Compound	Space group	Case	Theory	ΔE_f [eV]
SnGe14C	P3m1	neutral point defect Va(Ge) (site 11 of 14), 48-atom cell, from the pure elements	PET-OMAD-S (machine-learned potential)	2.16